{"formula": "titanium at the Σ5 (310)[001] symmetric tilt grain boundary in fcc rhodium", "case": "substituting for Rh 0.6 Å from the boundary plane, one solute atom per 0.91 nm²", "xc": "r2SCAN meta-GGA", "remark": "this method missed its lab check", "dopant or impurity segregation energy, bulk Rh substitutional site as zero (negative if trapped) [eV]": 0.28}